First-principles data

When TiSe₂ (#166) is calculated with r2SCAN+rVV10, the shear modulus is 17.3 GPa, the elastic modulus (E) is 44.4 GPa, the transverse contraction ratio is 0.29, the density is 5.01 g/cm³, the B is 29.5 GPa and the universal anisotropy index A^U is 8.8. Experiment gives TiSe2 (hexagonal, P-3m1) a density of 5.26 g/cm³.